crystal  symmetry  method  result  expt.
CsCl-type TlBr  No. 221  r2SCAN+rVV10  mass density 7.68 g cm⁻³; formation energy with respect to competing phases -204 meV atom⁻¹; E_coh 2.87 eV per atom  density = 7.54 g/cm³ (single crystal, 240 K), cohesive energy = 2.4 eV per atom
YbZn2P2  No. 164  DFT-r2SCAN  mass density 6.59 g cm⁻³; formation energy with respect to competing phases -80 meV atom⁻¹; E_coh 3.21 eV per atom  -
Li2RuN  No. 191  DFT-PBE  mass density 4.89 g cm⁻³; formation energy with respect to competing phases 179 meV atom⁻¹; E_coh 3.94 eV per atom; electronic DOS g(EF) 0.50 per eV per atom  -
TlFeO2  No. 122  DFT-r2SCAN  mass density 7.40 g cm⁻³; E_coh 4.43 eV per atom  -
TlFeSe2  Fdd2  r2SCAN+rVV10  mass density 6.31 g cm⁻³; formation energy with respect to competing phases 70 meV atom⁻¹; E_coh 3.56 eV per atom  -
PmTeCl  No. 129  r2SCAN+rVV10  mass density 6.40 g cm⁻³; formation energy with respect to competing phases -19 meV atom⁻¹  -
L12 TiPd3  No. 221  DFT-r2SCAN  mass density 10.25 g cm⁻³; formation energy with respect to competing phases -74 meV atom⁻¹; electronic DOS g(EF) 0.32 per eV per atom  -
Li3Tl7  No. 186  DFT-r2SCAN  mass density 9.62 g cm⁻³; formation energy with respect to competing phases 44 meV atom⁻¹; E_coh 2.04 eV per atom; electronic DOS g(EF) 0.37 per eV per atom  -
Lu5YCu4  No. 123  DFT-r2SCAN  mass density 9.42 g cm⁻³; formation energy with respect to competing phases 26 meV atom⁻¹; E_coh 4.33 eV per atom; electronic DOS g(EF) 0.67 per eV per atom  -
Ca2Pt2Si  No. 43  DFT-r2SCAN  mass density 7.91 g cm⁻³; formation energy with respect to competing phases -19 meV atom⁻¹; E_coh 5.13 eV per atom; electronic DOS g(EF) 0.35 per eV per atom  -
Cs3Hg2Cl7  I4/mmm  r2SCAN+rVV10  mass density 4.55 g cm⁻³; formation energy with respect to competing phases -1 meV atom⁻¹; E_coh 2.73 eV per atom  -
ReAlGe  P4/nmm  r2SCAN+rVV10  mass density 11.11 g cm⁻³; E_coh 5.45 eV per atom  -
V2Re2RuSi  Cmmm  DFT-r2SCAN  mass density 12.53 g cm⁻³; formation energy with respect to competing phases 21 meV atom⁻¹; E_coh 6.39 eV per atom; electronic DOS g(EF) 0.24 per eV per atom  -
BaPd2Tl2  I4/mmm  DFT-r2SCAN  mass density 9.73 g cm⁻³; formation energy with respect to competing phases 52 meV atom⁻¹; E_coh 3.32 eV per atom; electronic DOS g(EF) 0.58 per eV per atom  -
GaAsO4  No. 82  DFT-PBEsol  mass density 3.55 g cm⁻³  GaAsO4 (hexagonal, P3121): density = 4.2 g/cm³ (calculated from X-ray cell)
TiRuH  P4/mmm  DFT-r2SCAN  mass density 7.85 g cm⁻³; E_coh 4.88 eV per atom; electronic DOS g(EF) 0.491 per eV per atom  -